Computed values

With PBE, we obtain for a (110) slab of CuAl [P4/mmm] (10.3 Å thick) a work function of 4.5 eV.